crystal	space group	method	result
orthorhombic CoCuS4Si	Imma, orthorhombic	r2SCAN	mean Bader charge on copper atoms 0.57 e; mean Bader charge on cobalt atoms 0.81 e; mean Bader charge on silicon atoms 2.48 e; mean Bader charge on sulfur atoms -0.96 e
monoclinic NiP2V3	Pm, monoclinic	r2SCAN	mean Bader charge on vanadium atoms 0.97 e; mean Bader charge on nickel atoms -0.14 e; mean Bader charge on phosphorus atoms -1.38 e
PdCu2Zn	P4/mmm	r2SCAN	mean Bader charge on palladium atoms -0.49 e; mean Bader charge on copper atoms 0.05 e; mean Bader charge on zinc atoms 0.39 e
orthorhombic Al3Ca	Pmmn, orthorhombic	r2SCAN	mean Bader charge on calcium atoms 1.30 e; mean Bader charge on aluminum atoms -0.43 e
triclinic C13H12ClNO	P-1, triclinic	r2SCAN+rVV10	mean Bader charge on carbon atoms 0.08 e; mean Bader charge on hydrogen atoms 0.14 e; mean Bader charge on oxygen atoms -1.24 e; mean Bader charge on nitrogen atoms -1.20 e; mean Bader charge on chlorine atoms -0.27 e
monoclinic Co3PtTe8	C2/m, monoclinic	r2SCAN+rVV10	mean Bader charge on cobalt atoms 0.11 e; mean Bader charge on platinum atoms -0.49 e; mean Bader charge on tellurium atoms 0.02 e
CaNi9Si2	I41/amd	r2SCAN	mean Bader charge on calcium atoms 1.40 e; mean Bader charge on nickel atoms -0.26 e; mean Bader charge on silicon atoms 0.46 e
Ba2Mg15In2	R-3m	r2SCAN	mean Bader charge on barium atoms 1.06 e; mean Bader charge on indium atoms -1.65 e
monoclinic Mn2Na2Se6Ta	C2/m, monoclinic	r2SCAN	mean Bader charge on sodium atoms 0.86 e; mean Bader charge on manganese atoms 1.20 e; mean Bader charge on tantalum atoms 2.03 e; mean Bader charge on selenium atoms -1.03 e
monoclinic CaF6Nb	C2/m, monoclinic	r2SCAN	mean Bader charge on calcium atoms 1.72 e; mean Bader charge on niobium atoms 2.76 e; mean Bader charge on fluorine atoms -0.75 e
tetragonal Ag4AlSr2Zn3	P-4m2, tetragonal	r2SCAN	mean Bader charge on strontium atoms 1.41 e; mean Bader charge on silver atoms -0.87 e; mean Bader charge on zinc atoms -0.05 e; mean Bader charge on aluminum atoms 0.83 e
Mn6ZnGe6	P6/mmm	r2SCAN	mean Bader charge on manganese atoms 0.35 e; mean Bader charge on zinc atoms 0.36 e; mean Bader charge on germanium atoms -0.41 e
rhombohedral Ag3Al2F9	R-3c, rhombohedral	r2SCAN	mean Bader charge on silver atoms 0.84 e; mean Bader charge on aluminum atoms 2.63 e; mean Bader charge on fluorine atoms -0.86 e
orthorhombic Cl5NaPb2	Cmcm, orthorhombic	r2SCAN+rVV10	mean Bader charge on sodium atoms 0.89 e; mean Bader charge on lead atoms 1.34 e; mean Bader charge on chlorine atoms -0.71 e
Y4MnGe8	Pmm2	r2SCAN	mean Bader charge on yttrium atoms 1.65 e; mean Bader charge on manganese atoms 0.17 e; mean Bader charge on germanium atoms -0.85 e
SnS2O6F2	P21/c	r2SCAN+rVV10	mean Bader charge on tin atoms 1.66 e; mean Bader charge on sulfur atoms 4.08 e; mean Bader charge on oxygen atoms -1.39 e; mean Bader charge on fluorine atoms -0.73 e
trigonal MgPtTi	P-3m1, trigonal	r2SCAN	mean Bader charge on magnesium atoms 1.54 e; mean Bader charge on titanium atoms 1.39 e; mean Bader charge on platinum atoms -2.93 e
tetragonal CaPbSe2	P4/mmm, tetragonal	r2SCAN+rVV10	mean Bader charge on calcium atoms 1.52 e; mean Bader charge on lead atoms 0.93 e; mean Bader charge on selenium atoms -1.22 e
Ti3C2P	P63/mmc	r2SCAN	mean Bader charge on titanium atoms 1.70 e; mean Bader charge on carbon atoms -1.90 e; mean Bader charge on phosphorus atoms -1.29 e
Ti3Rh	Cmcm	r2SCAN	mean Bader charge on titanium atoms 0.76 e; mean Bader charge on rhodium atoms -2.27 e
Ta2MnAl3	R-3m	r2SCAN	mean Bader charge on tantalum atoms 0.31 e; mean Bader charge on manganese atoms -3.14 e; mean Bader charge on aluminum atoms 0.84 e
tetragonal Au3BaSn4	P4/mmm, tetragonal	r2SCAN	mean Bader charge on barium atoms 1.34 e; mean Bader charge on gold atoms -0.97 e; mean Bader charge on tin atoms 0.39 e
rhombohedral Co3GeLa2	R-3m, rhombohedral	r2SCAN	mean Bader charge on lanthanum atoms 1.18 e; mean Bader charge on cobalt atoms -0.44 e; mean Bader charge on germanium atoms -1.04 e
RhPtZnIn	Pmmm	r2SCAN	mean Bader charge on rhodium atoms -0.49 e; mean Bader charge on platinum atoms -0.89 e; mean Bader charge on zinc atoms 0.55 e; mean Bader charge on indium atoms 0.83 e